Calculated properties

We ran MS2 on phenacite-type lithium tungstate and found that its computed least direct gap is 5.49 eV.